As2Te5 (C2/m, no. 12), biaxially strained by +1% in the (100) plane; r2SCAN+D3(BJ); longest Te bond length in the first coordination shell: 3.001 Å
TeSeO4 (Ima2, no. 46), biaxially strained by -3% in the (100) plane; r2SCAN meta-GGA; longest Te bond length in the first coordination shell: 2.225 Å; strain component in the direction normal to (100): 0.310 %
SnGeSTe (Pm, no. 6), uniaxial strain ε = +1.5% along [010]; r2SCAN+rVV10; longest Te bond length in the first coordination shell: 2.926 Å; average lateral strain: -0.566 %
Cu3AgPb2Te6 (P1); r2SCAN meta-GGA; longest Te bond length in the first coordination shell: 2.978 Å
Pb3MgTeS2Se (P1, no. 1), P = 1.5 GPa; HSE06 hybrid DFT; longest Te bond length in the first coordination shell: 3.271 Å; volume strain ε_V: -4.429 %
W3Se4STe (Cm), at 1 GPa; r2SCAN+D3(BJ); longest Te bond length in the first coordination shell: 2.710 Å; volume strain ε_V: -2.196 %
GaSb3S3Te3 (Pm), -0.5% uniaxial strain along [010]; r2SCAN+D3(BJ); longest Te bond length in the first coordination shell: 3.468 Å; average lateral strain: 0.172 %
Sc2Sb2Se3Te3 (Pm), at 2 GPa; r2SCAN+D3(BJ); longest Te bond length in the first coordination shell: 3.027 Å; volume strain ε_V: -5.563 %
ZnHg2MgTe4 (Pmm2, no. 25); HSE06 hybrid DFT; longest Te bond length in the first coordination shell: 2.840 Å
Ag2Te3 (Fdd2); r2SCAN meta-GGA; longest Te bond length in the first coordination shell: 3.241 Å
Cd6S2Se3Te (Pm, no. 6), uniaxial strain ε = +0.8% along [001]; r2SCAN meta-GGA; longest Te bond length in the first coordination shell: 2.810 Å; average lateral strain: -0.245 %
Mg2BeSeTe2 (Imm2, no. 44), biaxially strained by +1.2% in the (010) plane; HSE06 hybrid DFT; longest Te bond length in the first coordination shell: 2.440 Å; strain component in the direction normal to (010): -0.835 %
Bi3GaS3Te3 (Pm), +1.2% biaxial strain in the (001) plane; r2SCAN+rVV10; longest Te bond length in the first coordination shell: 3.062 Å; strain component in the direction normal to (001): -1.477 %
Sr4SeTe3 (Cmmm), -1.2% uniaxial strain along [100]; HSE06 hybrid DFT; longest Te bond length in the first coordination shell: 3.373 Å; average lateral strain: 0.334 %
Al2Ga2AgCu3Te8 (C2, no. 5), biaxially strained by +1.6% in the (001) plane; HSE06 hybrid DFT; longest Te bond length in the first coordination shell: 2.771 Å; strain component in the direction normal to (001): -0.819 %